Calculated properties

At the LDA level, wurtzite-structure AlN ((0001) film at 0% biaxial strain, uniform polarization reversal through the layered hexagonal structure) (remark: the same calculation in r2SCAN+rVV10 missed its lab check; real films switch at far lower fields) shows an intrinsic coercive field from the maximum slope of the switching path, forward of 38.0 MV/cm and a theoretical intrinsic coercivity from the steepest slope of the polarization-reversal path, backward of 38.2 MV/cm.